r2SCAN+SOC gives Hf2InZn (P4/mmm, No. 123) a near-Fermi-level density of states (DOS, window half-width ≈ 0.2 eV) of 0.782 states/eV per atom. rVV10 predicts that a sheet of HfVS2Se2 (Cm) (1 layer) (remark: doubtful) has an E_vac − E_F of 5.78 eV. r2SCAN meta-GGA gives Ti at the Hf position (Ti_Hf) in Al2CaCu4Hf (P-6m2, No. 187) (1 out of 4) an a-axis lattice constant of 4.225 angstrom, a c lattice constant of 8.461 angstrom, a mean dopant–neighbour distance over the 14 closest atoms of 2.808 angstrom and an atomic volume change ΔΩ/Ω_0 of -0.807 %. GGA-PBEsol gives a neutral Ge monovacancy (V_Ge) in Ba2Bi5Ge (I4mm, No. 107) (32-atom simulation cell, with respect to the elemental phases) a formation energy of -0.10 eV. HLE17 gives a two-dimensional structure of I6SnSr2 (C2/m, No. 12) (thickness of 2 layers) a harmonic average of the effective mass of holes over crystal directions of 1.750 m0. GGA-PBEsol predicts that In5SrY4 (P4/mmm, No. 123) has a softest optical mode frequency at q = 0 (negative if unstable) of 43.55 cm^-1. r2SCAN meta-GGA predicts that Ge at the In position (Ge_In) in L12 InPt3 (1 out of 8) has a substitutional energy of 0.77 eV. HSE06 hybrid DFT predicts that ZnPt20Ag15 (Cm) has a near-Fermi-level density of states (DOS, window half-width ≈ 0.4 eV) of 0.568 states/eV per atom. GGA-PBEsol predicts that Pt5Rh4 (I4/mmm, No. 139) has an elastic stiffness c33 of 415.3 GPa, an elastic stiffness c44 of 143.8 GPa, a Hill-averaged Poisson ratio of 0.319, a v_L (polycrystal) of 5.039 km/s, an aggregate shear-wave velocity V_S of 2.601 km/s and an elastic Debye temperature θ_D of 356.8 K. r2SCAN meta-GGA gives the (101) surface of AgNiPt4 (P4/mmm, No. 123) (thickness t = 8.0 Å) a near-Fermi-level density of states (DOS, window half-width ≈ 0.2 eV) of 0.805 states/eV per atom, a spin polarisation near the Fermi level of -15.99 % and a maximum site-projected spin moment of 1.234 μ_B. HSE06 hybrid DFT predicts that Sn at the Nb position (Sn_Nb) (site 2 of 4) in IrNb6W (Amm2, No. 38) (4.17% Sn doping) has a near-Fermi-level density of states (DOS, window half-width ≈ 0.4 eV) of 0.493 states/eV per atom. GGA-PBEsol gives Ag2BaGa4Pd (R-3m, No. 166) a softest optical mode frequency at q = 0 (negative if unstable) of 48.23 cm^-1.